First-principles data

We ran B3LYP-D4/C-PCM with no outer waters on the aqueous [Sb(C$_{2}$H$_{3}$O$_{2}$)(OH)$_{3}$]⁻ ion (seesaw, singlet, ligand bound by 1 carboxyl O; ligand, in any protonation state: acetate) and found that its d(Sb–O_carboxyl) is 2.551 Å, its shortest Sb–O(hydroxide) distance is 2.010 Å and its largest Sb–O(hydroxido) bond distance is 2.063 Å.